Simulation summary

## Pt substituting for Ti in amorphous Ti$_{47}$N$_{33}$O$_{20}$, site-averaged
PBEsol on r²SCAN geometries results
remark: not checked against measurements; a learned potential made the glass; other atoms move most in some hops; some hops don't start from their lowest state; only 1 site gave a value; sites were chosen for an easy hop of the host's atom
jump barrier into an adjacent titanium vacancy: 0.40 eV

## O vacancy with added NH near the interface of Al2O3 on As-terminated In0.5Ga0.5As(001), a-Al$_{2}$O$_{3}$, 1.0 Å from interface 1 = upper As-terminated In$_{0.5}$Ga$_{0.5}$As(001) surface in contact with Al$_{2}$O$_{3}$
HISS results
remark: one site in one model; includes a wider rearrangement of the stack; not checked against measurements
E$_{b}$ (positive if bound) relative to an isolated NH radical at fixed charge 0: 5.63 eV
E$_{bind}$ (> 0 for bound) with respect to free NH•, E$_{F}$ at VBM(In$_{0.5}$Ga$_{0.5}$As): 5.63 eV
E$_{bind}$ (gas-phase NH radical reference, >0 = bound), E$_{F}$ at midgap of In$_{0.5}$Ga$_{0.5}$As: 5.63 eV
ΔE$_{b}$ (positive if bound) relative to a free NH radical for E$_{F}$ = E$_{CBM}$(In$_{0.5}$Ga$_{0.5}$As): 5.63 eV

## niobium trialuminide (NbAl$_{3}$) in I4/mmm, No. 139, dissolved Ta, chemical-potential range limited by precipitation of the pure elements or by vacancies forming spontaneously, without other compounds as competing phases
r2SCAN results
remark: this method missed its lab check; this route is in doubt
Q (V_Al mechanism, equilibrium, Nb-rich, from the most stable site): 3.05 eV
Al-rich equilibrium activation enthalpy of diffusion via V_Al, with its most stable site as the zero of energy: 6.26 eV

## C diffusion along the Σ7 (321)[-111] symmetric tilt grain boundary in bcc Mo
PBEsol results
remark: the same calculation in r2SCAN missed its lab check
interstitial C migration energy along [$\bar{1}$11]: 0.59 eV
interstitial C migration energy along [1$\bar{4}$5]: 2.86 eV

## amorphous Ga-Zn oxide (Ga:Zn = 1:2), O atom (bonded to 2 Ga and 2 Zn; 3.04 Å from the defect) at an O vacancy holding one H (charge +1; as H on metal; the missing O was bonded to 2 Ga and 1 Zn; nearest metals Zn at 1.9 Å, Ga at 2.0 Å, Ga at 2.4 Å, Zn at 3.2 Å and Ga at 3.3 Å)
r2SCAN results
remark: such values missed their lab check; a learned potential made the glass; the sign means little, as η is near 1
C_Q(¹⁷O): -2.05 MHz
η$_{Q}$: 0.94

## near-interface O vacancy in HfSiO$_{4}$/Si(001), 1.2 Å deep in amorphous HfSiO$_{4}$, measured from interface 2, the lower (001) face of Si, at a site with 1 Hf and 1 Si nearest neighbours
HSE06 results
remark: one site in one model; not converged with the cell's size; a lower structure may be missing; this method missed its lab check
effective electron correlation energy, U_eff, of the defect in charge state +1: -0.33 eV

## amorphous InGaZnO_x (In/Ga/Zn molar ratio 3/1/2), O atom (neighbours Zn at 2.04 Å (which has 5 O), In at 2.06 Å (6 O), In at 2.13 Å (6 O), Ga at 2.25 Å (5 O)), non-defective cell, melt-quench realization 7, spectrum broadened by 1 eV, photon energies calibrated using the experimental ZnO peak
r²SCAN with half a core hole results
remark: not checked against measurements; a learned potential made the glass
σ$_{peak}$ (O K-edge absorption, 1st of 4 peaks): 0.82 Mb
X-ray absorption cross-section σ at the 2nd of 4 O K-edge peaks: 0.89 Mb
O K-edge absorption cross section at the 3rd of 4 peaks: 0.97 Mb
photoabsorption cross-section σ at O K-edge peak 4 of 4: 0.77 Mb

## ferroelectric Pca2_1 ZrO$_{2}$(001) film sandwiched between W(110) electrodes under short-circuit conditions, 8 cation planes thick, bcc W strained to fit the film, abrupt single-domain model, polarization counted from cubic fluorite, with 1/2 O added and 1/2 H added for each outermost cation at its top interface, polarized away from the top interface, planes counted from the interface that the polarization points away from
r²SCAN+rVV10 results
remark: not checked against measurements
cation–anion polar displacement along the film normal in cation plane 7: 0.32 Å